Formula, Symmetry, Case, Theory, Binding energy of the complex for EF at the VBM (positive = bound) [eV], Binding energy of the complex for EF at midgap (positive = bound) [eV], Binding energy of the complex for EF at the CBM (positive = bound) [eV], Binding energy of the complex for neutral defects (positive = bound) [eV]
wurtzite AlN, P63mc, Ge on Al's site next to Ti on Al's site, hybrid DFT (HSE06), -0.57, -0.57, 0.23, 0.91